Computed values

Q: What does LDA (VWN) give for NbTaC2 (space group P-6m2)?
A: The density of states within about 0.2 eV of the Fermi energy is 0.464 states/eV per atom and the avg. Fermi velocity vF is 5.846 10⁵ m/s.